Within r²SCAN+rVV10 on rescaled r²SCAN geometries, phosphorus in an interstitial position in MoSi2 (space group No. 139) (in equilibrium with P2 at 1 bar, compound phases excluded) (remark: not checked against measurements) is found to have a log10 of the solubility in P atoms per host atom (100 °C) of -67.3, a log10 of the solubility in P atoms per host atom (400 °C) of -39.3 and a log10 of the solubility in P atoms per host atom (800 °C) of -26.3.
Within r2SCAN, phosphorus in an interstitial position in Si2V (space group No. 180) (in 1 bar PH3 + 1 bar H2, provided no compound precipitates) (remark: not checked against measurements) is found to have a log10 of the solubility in P atoms per host atom (100 °C) of -53.8, a log10 of the solubility in P atoms per host atom (400 °C) of -29.9 and a log10 of the solubility in P atoms per host atom (800 °C) of -18.6.